DFT results

DFT (r2SCAN) gives Tb₆MgO₆Cl₈ (P3̄m1, #164) an enthalpy of formation of -3.3 eV atom⁻¹.
phonons alone in r2SCAN, at 300 K predicts that Zr₃NiO (Cmcm, #63) has a r2SCAN electron mean free path at 300 K of 2.7 nm.
DFT (r2SCAN) gives AlOCl (aluminum oxychloride) (Pmmn, #59) a Vzz(Cl) of -9.66 10²¹ V/m², a chlorine quadrupole asymmetry parameter of 0.18, a chlorine-35 nuclear quadrupole resonance (NQR) frequency of 9.59 MHz and a ³⁵Cl NQCC of 19.08 MHz.
r2SCAN+rVV10 gives CuCd2I5 (P21/m) (remark: or more) a hole effective mass in the heaviest direction of 50 m_0.
GW (G0W0 from r2SCAN) gives CsTa(PO4)2 (R-3) a calculated band gap of 6.8 eV.
r2SCAN, from the Fermi surface predicts that CaNi2Si (P63/mmc) has an average plasma frequency of 5.50 eV.
DFT (r2SCAN) predicts that RbGeBrF3 (P1) has an atomic volume of 21 Å3/atom.
r2SCAN+rVV10 predicts that CrSBr (chromium sulfide bromide) (Pmmn, #59) has an enthalpy of formation of -1.1 eV atom⁻¹.
DFT (r2SCAN) predicts that β-NbPt₃ has an enthalpy of formation of -0.7 eV atom⁻¹.
DFT (r2SCAN) predicts that Hg₂TeO₃ (mercury(I) tellurite) (Pma2, #28) has an ε_elec from r2SCAN of 4.99.
DFT (PBEsol) gives ScBi (P63/mmc) an enthalpy of formation of -0.7 eV atom⁻¹.
DFT (r2SCAN) gives Na₂GeS₃ (P2₁/c, #14) a volumetric mass density of 2.53 g/cc, a signed distance to the hull of all other phases (positive above) of -13 meV atom⁻¹ and an E_coh per atom of 3.48 eV atom⁻¹. In experiments on it, the density is 2.51 g/cm³ (monoclinic).